Formula	Space group	System	Functional	Remark	Result
Ru adatom on Mo(110)	-	unreacted with the surface	RPBE	the same calculation in r2SCAN+rVV10 missed its lab check	E_bind vs. free atom (> 0 if bound) 5.77 eV
zinc-blende GaP	F-43m	Na on Ga's site	DD-RSH-CAM	this charge state isn't settled	d_min(Na–P), q = +1 2.70 Å; magnitude of the Na displacement from its lattice site for defect charge +1 0.85 Å
a-Si3N4 surface bearing 4.3 NH2 groups and 4.3 NH groups per nm²	-	reaction ZrCl4 → ZrCl3* + Cl*, lateral cell area: 1.16 nm²	r2SCAN+rVV10	not checked against measurements; its edge-sharing tetrahedra may be unusually reactive; one patch of a glass that a learned potential made; other bonds change too; the slab has a lower form	reaction energy to the adsorbed products, relative to the separated reactants -2.00 eV
a-SiO2 with a surface OH coverage of 4.1 per nm²	-	reaction [C2H3O2]* + Ru(acac)2(CO)2 → [C2H3O2]Ru(acac)2(CO)* + CO (Ru(acac)2(CO)2 = bis(acetylacetonato)dicarbonylruthenium) at a full inhibitor layer of acetic acid (bound by AcOH + OH* → C2H3O2* + H2O; 3.4 per nm²), less one molecule per cell,, lateral cell area: 1.45 nm²	optB88-vdW//r2SCAN+rVV10	not checked against measurements; an unconfirmed saddle; one patch of a glass that a learned potential made; the slab has a lower form	transition-state level, with the zero of energy at the separated reactants 1.29 eV; reaction barrier from the adsorbed state 2.57 eV
clean AlN(10-10)	-	O atom (bonded to H and C; donating an H bond to N) of intact adsorbed HCOOH, areal coverage of 1.08 per square nanometer	r2SCAN ΔSCF on r2SCAN+rVV10 geometries	its lab check passed, but had no case like this; at best metastable, as a reacted form is lower	O 1s BE (vs. E_vac of the adsorbate-free surface, one-point calibration to experiment) 536.78 eV
the aqueous cleavage of the Ge-O bond of Ge(OGeH3)(OH)2-OGeH3 (a cluster model of GeO2) by F⁻	-	3 further explicit waters, etchant at 1 mol/L, associative path	ωB97M-V/SMD//B3LYP-D4	this method missed its lab check; the change with temperature is unreliable	overall free-energy barrier ΔG‡ (80 °C, largest climb from the reactants or any earlier minimum) 84.1 kJ/mol; log10 of the pseudo-first-order Eyring rate constant per bond in s⁻¹ at 80 °C and 1 mol/L etchant 0.4
isolated neutral S–Cu atom pair	-	lowest state found, E(AB) − E(A) − E(B)	scalar-relativistic LDA	not checked against measurements	interaction energy ΔE_int at 1.8 Å -3.521 eV
bare Cu(100)	-	ordered monolayer of the alkyne C14H26 (R-C≡CH → RCC* + ½ H2, R = dodecyl)	rev-vdW-DF2	this kind of calculation missed its lab check	grafting density giving the lowest per-molecule energy (of 3.94, 4.51 and 5.26) 3.94 molecules/nm²
ordered Hf0.5Zr0.5O2	P-1	point defect Ti(Zr), chemically ordered alloy	DD-RSH-CAM	this method missed its lab check on levels	zero-phonon line (ZPL) for hole capture at q = -1 4.14 eV; relaxation energy for hole capture in charge state -1 1.11 eV; mean phonon energy of the q → q + 1 hole-capture transition with q = -1 75 meV; lower bound to the Huang-Rhys S factor for hole capture at a centre in charge state -1 14.9; classical hole capture barrier from the configuration coordinate diagram (initial charge -1) 2.06 eV; PL peak position for radiative hole capture by the -1 charge state 3.03 eV
reaction 2 Co(EtCp)2(g) + 9/2 [Al(N(CH3)2)3]2(g) + 49/2 H2(g) → Co2Al9(s) + 27 CH3NCH2(g) + 28 CH4(g)	-	-	RPBE//rev-vdW-DF2	this method missed its lab check, putting depositions too far uphill	ΔE_rxn (electronic) -1.20 eV; free energy change of the reaction at 200 °C, 1 bar of each gas -22.26 eV; free energy change of the reaction at 300 °C, 1 bar of each gas -26.74 eV; free energy change of the reaction at 400 °C, 1 bar of each gas -31.10 eV
amorphous In-Ga oxide (In:Ga = 2:1)	-	In atom (bonded to 5 O at 2.03 to 2.39 Å), defect-free, quenched sample 1	r2SCAN with semicore states	such values missed their lab check, which had only other elements; a learned potential made the glass	quadrupole coupling constant C_Q of ¹¹⁵In -196 MHz
TiO2 in the anatase structure	-	(100)-oriented film under +3% biaxial strain, space group Imma	r2SCAN+rVV10	not checked against measurements	E(strained) − E(stress-free) 53.4 meV per formula unit; mean of the two in-plane principal stresses (tension taken as positive) 7.8 GPa
diamond cubic Si	Fd-3m	Ga on Si's site next to interstitial Mn, in its lowest form at each charge	DD-r2SCAN	-	relaxation volume at charge +1, Fermi level at the top of the valence band 11.7 Å^3; relaxation volume ΔV_rel of the +1 charge state, Fermi energy at the conduction band edge 9.0 Å^3; strain derivative of the defect formation energy, dE_f/dε, for biaxial tension in the (001) plane, q = +1, EF at the VBM -91 meV/%; strain derivative of the defect formation energy for uniaxial stress along [110] (tensile strain positive), charge state +1, EF at the VBM, minimum over defect orientations -48 meV/%; formation energy change per unit tensile strain under [110] uniaxial stress, highest value over orientations, q = +1, EF at the valence band maximum -38 meV/%
gas-phase dissociation SeH(vinyl)⁺ → Se(vinyl) + H⁺	-	-	ωB97M-V//ωB97X-D3(BJ)	not checked against measurements	ΔE_diss(0 K) 7.98 eV
amorphous In-Zn mixed oxide with a molar In-to-Zn ratio of 1:2	-	Zn atom (bonded to 4 O; 3.53 Å from the defect) at an O vacancy (charge 0; the missing O was bonded to 2 In and 2 Zn; nearest metals In at 2.0 Å, Zn at 2.0 Å, Zn at 2.1 Å, In at 2.4 Å and Zn at 3.4 Å)	r2SCAN meta-GGA	not checked against measurements; a learned potential made the glass; it may ionize in a larger cell; with the core hole its sign may differ	initial-state zinc 1s core-electron binding energy minus its mean value in the film without defects 0.01 eV; Zn 1s binding energy shift without final-state effects, relative to the same atom in the absence of the defect -0.04 eV
antipolar orthorhombic (Pbca) HfO2 with uncompensated vacancies on 1.56% of the O sites	-	clamped to the polar phase's (111) plane at 0% biaxial strain, in its own lowest orientation, Hf32O63 cell	r2SCAN+rVV10	-	volume per cation 32.89 Å^3; (σxx + σyy)/2 with z along the plane normal, tensile positive 0.9 GPa
monoclinic HfO2	P21/c	Sn migration by the interstitial mechanism, path: the lowest for long-range travel within one plane, charge +4	HSE06 hybrid DFT	not checked against measurements	activation barrier for hopping 2.46 eV
Ni2Si thermal ALD (Ni(CH2CHCH2)2 → Si2Cl6 → H2) on Ni-terminated delta-Ni2Si(100) (b < a < c)	-	doses: 10 Pa for 2 s then 100 Pa for 10 s then 100 Pa for 10 s, with 5 s purges	a mean-field microkinetic model on optB88-vdW//rev-vdW-DF2 (worse than guessing on published processes)	this model missed its lab check; growth from the precursor alone may be false; the precursor already loosens a ligand as it lands; the model has no sink for the precursor's carbon, so any that stays limits growth; near this end, growth that counts as self-limited may still rise with the dose	ALD window start temperature (temperature scan 50 to 400 °C) 200 °C
sublimation 1/2 Zn2(C6H12NS2)4(s) → ZnC12H24N2S4(g) (C6H12NS2 has SMILES CCN(C(=S)[S-])C(C)C)	-	molecular crystal, SG P21/c, 2 f.u./primitive cell	rev-vdW-DF2	this method missed its lab check on differences between like compounds; this functional's sublimation energies depend on the pseudopotentials	sublimation energy at 0 K without ZPE 164.1 kJ/mol; enthalpy change on sublimation at 298 K 161.5 kJ/mol
gas-phase reaction InH2(NMe2) → InH(NMe2) + H	-	-	r2SCAN-D4//PBE0-D3(BJ)	not checked against measurements	bond dissociation enthalpy, ΔH_298 290.5 kJ/mol
gas-phase reaction cyclo[CH(CH2CH3)CH2CH2CH2CH2CH2] → cyclo[CH(CH2)CH2CH2CH2CH2CH2] + CH3	-	-	optB88-vdW//PBE0-D3(BJ)	not checked against measurements	molar reaction enthalpy at 298 K 357.2 kJ/mol
gas-phase reaction Al(CH3CH(CH2)CH3)2(MeCp) → AlH(CH3CH(CH2)CH3)(MeCp) + CH3C(CH2)CH3	-	-	rev-vdW-DF2//PBE0-D3(BJ)	the same calculation in ωB97M-V missed its lab check on main-group barriers	transition-state enthalpy relative to reactants at 298 K, one step 109.4 kJ/mol
InP:Ge (F-43m, N_Ge = 6.1×10²⁰ cm⁻³, 3.12% of P sites)	-	neutral dopant repeated periodically, cell clamped at the dopant-free r2SCAN+rVV10 lattice, SO coupling ignored	HSE06 on r2SCAN geometries	not checked against measurements	doping-induced shift of the lowest VBM-derived level -0.494 eV; spectral weight w of the lowest-lying state split from the VB edge 15 %; doping-induced shift of the second-lowest sublevel of the split valence band edge 0.201 eV; spectral weight (SW) of the second lowest of the levels split from the top of the valence band 84 %
layered hexagonal Al0.75Sc0.25N doped with 8.33 cat% Ga, held flat	-	film constrained in plane to the (0001) net of the wurtzite phase, equibiaxial strain -3%, alloy modeled by one Al32Sc12Ga4N48 SQS	HSE06 on r2SCAN+rVV10 geometries	not checked against measurements	valence band maximum relative to that of the wurtzite film, aligned at the anions 1.45 eV; conduction band offset (this phase's CBM minus the wurtzite film's, aligned on the anions) -0.29 eV